compound; space group; case; method; remark; result
RbCdF3 (rubidium trifluorocadmate); Pm-3m; using the CsCdF3 cell parameters; SCAN; -; calculated direct band gap 5.286 eV
Pb2TiRuO6; Pmm2; biaxial ε∥ = +0.8%, (001) plane; HSE; -; largest atomic spin magnetic moment 1.093 μ_B
SrSc2ZrO6; R32; -; GGA-PBEsol; -; formation energy per atom -3.31 eV atom⁻¹
HgZn2SeTe2; P3m1; -; GGA-PBEsol; without LO-TO splitting; maximum zone-center phonon frequency (no LO-TO splitting) 212 cm-1
HfZrCN; P4/mmm; at 1.5 GPa; GGA-PBEsol; -; frequency of the lowest Γ-point optical mode (negative values denote imaginary frequencies) 188.3 cm-1
Cd4Pb2SeS5; P3m1; using the Cd4Hg2SeS5 cell parameters; GGA-PBEsol; -; calculated direct band gap 1.290 eV
MgCdZn2O4; Amm2; +2.4% biaxial strain in the (001) plane; GGA-PBE; without LO-TO splitting; maximum zone-center phonon frequency (no LO-TO splitting) 538 cm-1
InAl2P2As; P3m1; -; optB88-vdW; -; calculated direct band gap 1.446 eV